First-principles data

1. HfZr2S2Se4 in P3m1, #156, (0001) plane strained biaxially by +1.5%: HSE06+D3(BJ) computed smallest direct gap 1.596 eV, energy relative to the unstrained cell 4.963 meV/atom, mean in-plane stress, positive in tension 2.256 GPa
2. Ge9C in R3m, #160: PBEsol computed band gap 0.00 eV